Calculated properties

## InGaZnO4 (amorphous, low density, 5.24 g/cm³), O atom (bonded to 1 In and 2 Ga; 3.83 Å from the defect) at interstitial H (charge -1; as H on metal; nearest metals In at 1.8 Å, In at 2.9 Å, Zn at 3.3 Å, In at 3.4 Å and Zn at 3.5 Å)
LAK on r2SCAN geometries results
remark: such values missed their lab check; a learned potential made the glass; usually not the lowest form at this charge
electric quadrupole coupling constant C_Q of the O-17 nucleus: 4.30 MHz